Co-Cu-Al compound CoCuAl (No. 11), (100)-oriented surface, 11.5 Å thick / GGA-PBEsol / D(E) averaged from about 0.2 eV below to about 0.2 eV above E_F 0.857 states/eV per atom / spin polarisation of the electronic states near the Fermi level -53.41 % / highest spin magnetic moment among all atomic sites 1.375 μ_B
manganese titanium sulfide Mn2TiS4 (No. 12), (010)-oriented surface, 8.2 Å thick / r²SCAN / D(E) averaged from about 0.2 eV below to about 0.2 eV above E_F 0.186 states/eV per atom / spin polarisation of the electronic states near the Fermi level 99.85 % / highest spin magnetic moment among all atomic sites 4.312 μ_B